Experiment gives SnTe (Fm-3m) a bulk modulus of 43.5 GPa (cubic, 300 K). Calculations on rock-salt tin monotelluride with the RPA on the bulk modulus (on r2SCAN's orbitals) yield a bulk modulus by the RPA of 48 GPa.
With r2SCAN, we obtain for the (010) surface of Hf2ZrO (Cc) a surface energy of 2.00 J/m2.
With r2SCAN, we obtain for the (0001) surface of CdSb2O6 (P-31m) a surface energy of 0.74 J/m2.
With r2SCAN, we obtain for tetragonal PrFe4B4 (P4_2/n) (no spin) a volume of 10.4 Å³/atom.
Calculations on hexagonal Rb3Ir2H9 (P6_3/mmc) with r2SCAN yield a bulk modulus of 19 GPa.
With r2SCAN, we obtain for rhombohedral Bi6TaO12 (R-3) a density of 9.27 g/cm³, an energy above competing phases of 48 meV/atom, a cohesive energy of 4.51 eV/atom and a states at Fermi level of 0.49 per eV per atom.
Calculations on MgSnP2 (I-42d) with AFQMC on cohesion (against r2SCAN+rVV10) yield a correction by AFQMC to the cohesive energy of -0.07 eV per atom.
Calculations on AcIr (Cmcm) with r2SCAN yield a shear modulus of 24 GPa and a Young's modulus of 65 GPa.
With r2SCAN, we obtain for β-MoGe2 (I4/mmm) a net moment of 0.00 μB/atom.
Calculations on orthorhombic BiInSeS2 (Pnma) with r2SCAN yield a volume of 26.2 Å³/atom.
As measured, ZrO2 (phase not stated) has a cohesive energy of 7.573 eV per atom (heats of formation). With diffusion Monte Carlo on cohesion (with LDA's fixed nodes), we obtain for cubic zirconium oxide a cohesive energy by diffusion Monte Carlo of 7.52 eV per atom.
Calculations on tetragonal lithium aluminum telluride (LiAlTe2) (I-42d) with HSEsol yield a net moment of 0.00 μB/atom.
Calculations on the rhombohedral LiFe6Ge5(10-11) surface (R-3m) with r2SCAN yield a surface energy of 1.30 J/m2.
With G0W0 from r2SCAN (with r2SCAN's spin-orbit coupling added), we obtain for rhombohedral ScGa(BO3)2 (R-3) a theoretical least direct gap by G0W0 with spin-orbit coupling of 8.02 eV and a theoretical excess of the least direct gap over the band gap by G0W0 with spin-orbit coupling of 0.20 eV.
With r2SCAN, we obtain for the (01-1) surface of Hf7TiO16 (P1) (remark: may be polar) a surface energy of 1.46 J/m2.
With r2SCAN, we obtain for rhombohedral LaB2C (R-3m) a shear modulus of 103 GPa and a Young's modulus of 249 GPa.
Measurements on AgGaTe2 (I-42d) find a bulk modulus of 35.7 GPa (chalcopyrite). With HSE06+D3, we obtain for chalcopyrite silver gallium telluride a bulk modulus in HSE06 of 53 GPa, a shear modulus in HSE06 of 18 GPa, a Young's modulus in HSE06 of 48 GPa, a mean sound speed of 1.922 km/s and a shear modulus of the softest plane and direction of 10.6 GPa.
With r2SCAN+rVV10, we obtain for the tetragonal In2SnTe(211) surface (I-42d) a surface energy of 0.51 J/m2.
With r2SCAN, we obtain for hexagonal calcium monophosphide (CaP) (P-62m) a shear modulus of 36 GPa and a Young's modulus of 90 GPa.
With r2SCAN+rVV10, we obtain for triclinic Ag3TeS (P-1) a net moment of 0.00 μB/atom.
With r2SCAN, we obtain for cubic Mg3GaN (Pm-3m) a density of 3.37 g/cm³, an energy above competing phases of 91 meV/atom, a cohesive energy of 3.00 eV/atom and a states at Fermi level of 0.27 per eV per atom.
With r2SCAN, we obtain for TlSr2CaCu2O7 (P4/mmm) a shear modulus of 66 GPa and a Young's modulus of 169 GPa.
Calculations on double perovskite Ca2ScTaO6 with r2SCAN yield a volume of 12.2 Å³/atom.
Calculations on M-yttrium niobate with r2SCAN yield an energy of formation of -3.46 eV/atom.
Calculations on rhombohedral LaHf3N4 (R-3m) with r2SCAN yield a density of 11.73 g/cm³, an energy above competing phases of 21 meV/atom, a cohesive energy of 7.11 eV/atom and a states at Fermi level of 0.25 per eV per atom.
Calculations on monoclinic BaSeF (C2/m) with r2SCAN+rVV10 yield an energy of formation of -2.95 eV/atom.
With HSE06 with spin-orbit coupling, we obtain for cubic CaPd3O4 (Pm-3n) an excess of the least direct gap over the band gap by HSE06 with spin-orbit coupling of 0.00 eV and a narrowing of HSE06's band gap by spin-orbit coupling of 0.08 eV.
With r2SCAN, we obtain for tetragonal NbSe4 (P4/mcc) an energy of formation of -0.60 eV/atom.
Calculations on orthorhombic Mg2WO5 (Cmcm) with r2SCAN yield a shear modulus of 63 GPa and a Young's modulus of 163 GPa.
Calculations on rhombohedral Ge3As2Se6 (R-3m) with r2SCAN+rVV10 yield a volume of 22.4 Å³/atom.
Calculations on triclinic Y4NiMn3O12 (P-1) with r2SCAN yield an energy of formation of -2.94 eV/atom.
With HSE06+D3, we obtain for ZrAsS (Immm) a volume of 18.1 Å³/atom.